EuClF (P-62m, No. 189)
functional: r2SCAN
volume: 19.0 Å³ per atom

Ag2K2SiS4 (Ibam, No. 72)
functional: r2SCAN+rVV10
density: 3.31 g/cm³
cohesive energy: 3.67 eV/atom

AlY2Ge2 (Immm, No. 71)
functional: PBE
calculated band gap: 0.00 eV

Lu10O23Se4 (P1, No. 1)
functional: HSE06
calculated least direct gap: 5.07 eV
density: 7.82 g/cm³
energy above competing phases: 33 meV/atom

AuSr (Pm-3m, No. 221)
functional: PBE
calculated band gap: 0.00 eV

LiPO2F2 (C2/m)
functional: rev-vdW-DF2
exfoliation energy: 8.0 meV/Å²

Al3V13 (Pm-3m, No. 221)
functional: r2SCAN
density: 5.45 g/cm³
energy above competing phases: 15 meV/atom
cohesive energy: 4.66 eV/atom
states at Fermi level: 0.43 per eV per atom

Na3FeP2O8 (C2/c, No. 15)
functional: r2SCAN+U
volume: 11.3 Å³ per atom

AlMnLiO4 (Imma, No. 74)
functional: r2SCAN+U
energy of formation: -2.58 eV per atom

UNI (P4/nmm)
functional: PBE
net moment: 0.67 μB per atom

AuAsTe (Pca21, No. 29)
functional: r2SCAN+D4
energy above competing phases: 25 meV/atom

Ti3CuC (Pm-3m)
functional: r2SCAN
energy of formation: -0.43 eV per atom